Simulation summary

A Fe interstitial (Feᵢ) in β-Si₃N₄ (charge state +2, S = 2, approximately Ci symmetry) was studied in HSE06, where its net spin on all the Fe atoms equals 3.73 electrons, its net spin on all the N atoms equals 0.26 electrons and its net spin on all the Si atoms equals 0.01 electrons.